r2SCAN+rVV10 predicts that Ba3Rh2Bi4 (space group C2/m, No. 12) has a single-crystal elastic constant C11 of 63.3 GPa, a single-crystal elastic constant C12 of 41.5 GPa, a single-crystal elastic constant C13 of 26.9 GPa, a single-crystal elastic constant C22 of 92.8 GPa, a single-crystal elastic constant C23 of 29.1 GPa and a single-crystal elastic constant C33 of 75.4 GPa.